[r²SCAN, for the best-conducting or the mean polarisation] SrNi2Ge (space group P6_3/mmc) (remark: above a zero of ε1 at 2.28 eV that is too damped to count): energy of the lowest plasmon for the best-conducting or the mean polarisation = 12.35 eV
[r²SCAN+rVV10] CaIn2Bi (space group P4mm): magnetic moment = 0.00 μB/atom